Calculated properties

GGA-PBEsol gives ScTiN2 in #166 a net moment of 0.0 μB per atom.
r2SCAN, with faces that a learned potential relaxed and DFT didn't predicts that orthorhombic MnCoSi in Pnma has a formation energy of a 5 nm particle, from slabs that a learned potential relaxed and DFT didn't of -0.249 eV per atom.
r²SCAN predicts that MgCdSi2Sb4 in I-4 has a net moment of 0.0 μB per atom.
PBE0 predicts that CuIn7Si4F24 in #215 has a calculated band gap of 4.8 eV.
r2SCAN+rVV10 gives InSe in I4/mcm a volume of 27 Å³ per atom.
r2SCAN, Reuss's bound at 300 K predicts that YAlO3 in Pnma has a Reuss bulk modulus at 300 K by r2SCAN of 201.0 GPa. Experimentally, it has a bulk modulus of 200.4 GPa.
r2SCAN+rVV10, without spin-orbit coupling, averaged at 300 K, over all directions gives BaInAlSe4 in P4/nbm a mean hole mass of 1.10 mₑ.
HSE predicts that BaCaIn4Se8 in #70 has a volume of 30 Å³ per atom.
r²SCAN predicts that the (101) surface of BaLaCuS3 in Pnma has a surface energy of 0.6 J/m².
r²SCAN predicts that the (001) surface plane of AgIn2AsS2 in #119 has an ionization potential of 5.5 eV.
r2SCAN+rVV10 gives the (100) surface plane of Bi3InTe6 in #8 a surface energy of 0.2 J/m².
r²SCAN gives Ti2MoZn in #123 an energy of formation of -0.2 eV per atom.